Simulation summary

Q: What does HISS give for GeSnS3Se (Pm)?
A: The theoretical minimum direct energy gap is 1.538 eV.